First-principles data

Calculations on PbNb2O6 in Pbcn with HSE yield a net magnetic moment μ of 0.0 Bohr magnetons per atom.
With r²SCAN+rVV10, we obtain for SnZn2SeSCl4 in No. 54 a net magnetic moment μ of 0.0 Bohr magnetons per atom.